First-principles data

formula; functional; remark; result
H-transfer step from adsorbed SiHCl3 to the Mo(110) surface, SiHCl3* → SiCl3* + H*; harmonic transition-state theory on RPBE//rev-vdW-DF2; "it probably has a faster way to split; the saddle is mainly another motion than the bond's breaking; the reactant is unbound in this method, so this means little"; "log₁₀ of the forward rate constant kf (s⁻¹) at 200 °C 13.0; log₁₀ of the forward rate constant kf (s⁻¹) at 300 °C 13.1; log₁₀ of the forward rate constant kf (s⁻¹) at 400 °C 13.1"
the reaction CH2C(C)CC(CH)CH* → CH2C(C)CCCH* + CH* on Ru(10-15); harmonic transition-state theory on RPBE//rev-vdW-DF2; -; "log₁₀ of the forward rate constant kf (s⁻¹) at 200 °C 7.3; log₁₀ of the forward rate constant kf (s⁻¹) at 300 °C 8.4; log₁₀ of the forward rate constant kf (s⁻¹) at 400 °C 9.1; log10 of the reverse rate coefficient in s⁻¹ per surface site at 300 °C, for unit coverages of the reacting species -1.9"
COOH* → CO* + OH* on Rh(111); harmonic transition-state theory on r2SCAN+rVV10//rev-vdW-DF2; "the same calculation in rev-vdW-DF2 missed its lab check on barriers; the slab's lower magnetic state isn't used"; "log₁₀ of the forward rate constant kf (s⁻¹) at 200 °C 7.9; log₁₀ of the forward rate constant kf (s⁻¹) at 300 °C 8.9; log₁₀ of the forward rate constant kf (s⁻¹) at 400 °C 9.6; log10 of the reverse rate coefficient in s⁻¹ per surface site at 300 °C, for unit coverages of the reacting species 2.4"